formula  space group  theory  real part of the refractive index for E ∥ c at 589 nm  refractive index nb at 589 nm  refractive index along a* (λ = 589 nm)
CsAgCl4  C2/c  r²SCAN+rVV10 shifted to the HSE06 gap  2.21  2.52  2.91